## cubic perovskite KMnF3 (Pm-3m)
r2SCAN+U results
net magnetic moment μ: 0.0 μ_B/atom

## TlSe-type KInS₂ (I4/mcm, no. 140)
r2SCAN meta-GGA results
In quadrupolar coupling magnitude: 120 MHz
highest NQR transition frequency for In: 20.1 MHz
principal component of the electric field gradient at the sulfur site: -9.94 ×10²¹ V/m²
EFG asymmetry parameter η at the S site: 0.54
S quadrupolar coupling magnitude: 16.7 MHz
highest NQR transition frequency for S: 8.73 MHz

## In₃Sn₂Bi (P2₁/m, no. 11)
r2SCAN meta-GGA results
5s-projected electron count per In site in the occupied bands: 1.3
mean energy of the filled indium 5s states measured from the Fermi level: -4.92 eV
5p-projected electron count per In site in the occupied bands: 1.8
mean energy of the filled indium 5p states measured from the Fermi level: -3.54 eV
5s-projected electron count per Sn site in the occupied bands: 1.5
mean energy of the filled tin 5s states measured from the Fermi level: -6.80 eV

## Cu2MnTi3(PO4)6 (P1)
r2SCAN+U results
volume: 12 Å3/atom